Simulation summary

Q: What does PBEsol+DMFT give for BaNiSe3 in P6_3/mmc?
A: The calculated Eg is 0.0 eV.